DFT results

Compound; Functional; Remark; Result
Sb(0001) on top of SrHfO3(001); r2SCAN+rVV10; this method failed a lab check: a work of adhesion's change between two substrates; "interfacial cleavage energy 0.460 J/m2; effective work of adhesion min(W_sep, 2γ_metal) 0.456 J/m2"
tetragonal ZrAl3(001) on hexagonal WC(10-10); r2SCAN+rVV10; -; "work of separation (WoS) 4.58 J/m2; shortest interfacial contact distance 2.15 Å; work function difference (ZrAl3 minus WC) -1.28 eV"
orthorhombic SrBi2Ta2O9(100) on cubic NaCl(100); r2SCAN+rVV10; -; "work of separation (WoS) 0.656 J/m2; shortest interfacial contact distance 2.28 Å; interfacial dipole 1.43 eV"
Pm-3m SrTiO3(100) on I4/mmm Sr2ZnN2(001); r2SCAN+rVV10; -; "work of separation (WoS) 3.28 J/m2; shortest interfacial contact distance 2.05 Å; interfacial dipole 3.80 eV"
cubic MgS(100) on cubic Si(110), lattice match 2; r2SCAN+rVV10; -; "work of separation (WoS) 0.705 J/m2; shortest interfacial contact distance 2.39 Å; interfacial dipole -2.06 eV"
orthorhombic TiGe2(010) on antifluorite Ir2P(111); r2SCAN+rVV10; -; "work of separation (WoS) 3.06 J/m2; shortest interfacial contact distance 2.39 Å; work function difference (TiGe2 minus Ir2P) -0.441 eV"
P42/mnm Ti2N(110) on R-3m CuAlO2(01-12), fit 2; r2SCAN+rVV10; this method failed a lab check: work of separation; work of separation (WoS) 2.33 J/m2
fcc Pt(111) on fcc Au(111); r2SCAN+rVV10; -; "work of separation (WoS) 2.98 J/m2; shortest interfacial contact distance 2.66 Å; work function difference (Pt minus Au) 0.564 eV"
Pmc21 AlInN2(010) [wurtzite (10-10)] on I4/mmm Sr2ZnN2(110); r2SCAN+rVV10; -; "work of separation (WoS) 1.34 J/m2; shortest interfacial contact distance 2.44 Å; interfacial dipole 2.23 eV"
fcc Pb(100) on orthorhombic AlInN2(100) [wurtzite (11-20)]; r2SCAN+rVV10; this method failed a lab check: work of separation; work of separation (WoS) 1.39 J/m2
cubic PrB6(111) on rhombohedral Bi2Te2Se(0001); r2SCAN+rVV10; this method failed a lab check: work of separation; work of separation (WoS) 0.404 J/m2
tetragonal Ta5Si3(110) on tetragonal TiGa3(101); r2SCAN+rVV10; -; "work of separation (WoS) 4.36 J/m2; shortest interfacial contact distance 2.46 Å; work function difference (Ta5Si3 minus TiGa3) -0.217 eV"
Fm-3m Al(111) on C2/m NiPS3(001); r2SCAN+rVV10; this method failed a lab check: work of separation; work of separation (WoS) 0.343 J/m2
hexagonal Li3As(0001) on cubic Tl2PtCl6(111); r2SCAN+rVV10; -; "work of separation (WoS) 0.733 J/m2; shortest interfacial contact distance 2.23 Å; interfacial dipole -2.33 eV"
P6/mmm LaGa2(0001) on Fm-3m TaN(100), fit 2; r2SCAN+rVV10; -; "work of separation (WoS) 1.97 J/m2; shortest interfacial contact distance 2.53 Å; work function difference (LaGa2 minus TaN) 0.310 eV"
tetragonal AgInS2(110) on orthorhombic InI(111); r2SCAN+rVV10; -; "work of separation (WoS) 0.529 J/m2; shortest interfacial contact distance 2.87 Å; interfacial dipole 0.610 eV"